First-principles data

## cubic PdPtTa6 (Pm-3)
MACE-MPA-0 (machine-learned potential) results
energy of formation: -0.31 eV/atom